Task: estimate the DD-RSH-CAM result for a Ta-on-Al antisite defect in titanite-type CaAlTaO5 (remark: further charges may be stable).
Answer: (2+/0) thermodynamic transition level above the valence band edge 5.62 eV and (2+/0) thermodynamic transition level below the conduction band edge 1.65 eV

Task: estimate the DD-RSH-CAM result for interstitial H in cation-ordered rock-salt trilithium niobate.
Answer: (+/0) thermodynamic transition level above the valence band edge 5.63 eV, (+/0) thermodynamic transition level below the conduction band edge 1.74 eV, (0/-) thermodynamic transition level above the valence band edge 6.08 eV and (0/-) thermodynamic transition level below the conduction band edge 1.29 eV

Q: What does r²SCAN with HSE06 band edges give for Mn at the Mg position in MgGa4O7 (C2/c)?
A: The (2+/+) thermodynamic transition level above the valence band edge is 0.72 eV, the (2+/+) thermodynamic transition level below the conduction band edge is 3.78 eV, the (+/0) thermodynamic transition level above the valence band edge is 2.73 eV and the (+/0) thermodynamic transition level below the conduction band edge is 1.78 eV.

Task: estimate the DD-RSH-CAM result for interstitial Mo in anatase titanium(IV) oxide (I41/amd).
Answer: (3+/2+) thermodynamic transition level above the valence band edge 3.91 eV and (3+/2+) thermodynamic transition level below the conduction band edge 0.73 eV

Q: What does DD-RSH-CAM give for Se at the O position in monoclinic hafnium dioxide (P21/c) (on the 4e position, fractional coordinates 0.43, 0.17, 0.66) (remark: further charges may be stable)?
A: The (4+/2+) thermodynamic transition level above the valence band edge is 2.33 eV, the (4+/2+) thermodynamic transition level below the conduction band edge is 4.54 eV, the (2+/0) thermodynamic transition level above the valence band edge is 2.97 eV, the (2+/0) thermodynamic transition level below the conduction band edge is 3.90 eV, the (0/2-) thermodynamic transition level above the valence band edge is 6.27 eV and the (0/2-) thermodynamic transition level below the conduction band edge is 0.60 eV.

Q: What does r²SCAN+rVV10 with HSE06 band edges give for a Sb-on-S antisite defect in antimony(III) sulfide (Sb2S3) (C2/m) (Wyckoff site 4i, x = 0.43, y = 0, z = 0.15)?
A: The (+/-) thermodynamic transition level above the valence band edge is 1.26 eV and the (+/-) thermodynamic transition level below the conduction band edge is 0.50 eV.

Task: estimate the DD-RSH-CAM result for Li at the Mg position in BiMg2O2(PO4) (Pnma) (4c site (0.41, 0.25, 0.8)) (remark: further charges may be stable).
Answer: (0/-) thermodynamic transition level above the valence band edge 1.63 eV and (0/-) thermodynamic transition level below the conduction band edge 4.92 eV

Q: What does r²SCAN with HSE06 band edges give for interstitial Y in LaY7O12 (C2/c) (remark: further charges may be stable)?
A: The (-/2-) thermodynamic transition level above the valence band edge is 5.10 eV, the (-/2-) thermodynamic transition level below the conduction band edge is 0.47 eV, the (2-/3-) thermodynamic transition level above the valence band edge is 5.44 eV and the (2-/3-) thermodynamic transition level below the conduction band edge is 0.13 eV.

Task: estimate the DD-RSH-CAM result for Nb at the W position in In6WO12 (R-3).
Answer: (+/-) thermodynamic transition level above the valence band edge 1.95 eV and (+/-) thermodynamic transition level below the conduction band edge 2.74 eV

Task: estimate the DD-RSH-CAM result for Tl at the Pb position in Pb3ZrTi2O9 (Pmm2) (at (x, y, z) = (0, 0.33, 0.0), Wyckoff 2g).
Answer: (+/-) thermodynamic transition level above the valence band edge 1.04 eV and (+/-) thermodynamic transition level below the conduction band edge 2.91 eV

Task: estimate the DFT-HSE06 result for a missing Pb atom in PbTi2O6 (C2/m) (remark: further charges may be stable).
Answer: (4+/0) thermodynamic transition level above the valence band edge 1.30 eV, (4+/0) thermodynamic transition level below the conduction band edge 0.92 eV, (0/4-) thermodynamic transition level above the valence band edge 1.89 eV and (0/4-) thermodynamic transition level below the conduction band edge 0.33 eV

Q: What does r²SCAN with HSE06 band edges give for Mg at the Cu position in La3CuSiS7 (P63)?
A: The (+/0) thermodynamic transition level above the valence band edge is 2.61 eV and the (+/0) thermodynamic transition level below the conduction band edge is 0.06 eV.

Task: estimate the DFT-HSE06 result for interstitial H in BiCuS2 (Pnma).
Answer: (+/-) thermodynamic transition level above the valence band edge 0.81 eV and (+/-) thermodynamic transition level below the conduction band edge 0.49 eV

Q: What does DFT-r2SCAN give for Cl on O's site next to a vacancy of O in Cu2O (Pn-3m)?
A: The (+/0) thermodynamic transition level above the valence band edge is 0.36 eV and the (0/-) thermodynamic transition level above the valence band edge is 0.54 eV.

Task: estimate the DFT-HSE06 result for a missing S atom in CdZn4Se4S (Imm2) (remark: further charges may be stable).
Answer: (2+/0) thermodynamic transition level above the valence band edge 1.01 eV and (2+/0) thermodynamic transition level below the conduction band edge 1.29 eV

Task: estimate the DD-RSH-CAM result for Mg vacancy in YMgInS4 (Imma) (remark: further charges may be stable).
Answer: (4+/2+) thermodynamic transition level above the valence band edge 0.37 eV, (4+/2+) thermodynamic transition level below the conduction band edge 1.85 eV, (2+/0) thermodynamic transition level above the valence band edge 0.97 eV, (2+/0) thermodynamic transition level below the conduction band edge 1.24 eV, (0/2-) thermodynamic transition level above the valence band edge 1.72 eV and (0/2-) thermodynamic transition level below the conduction band edge 0.50 eV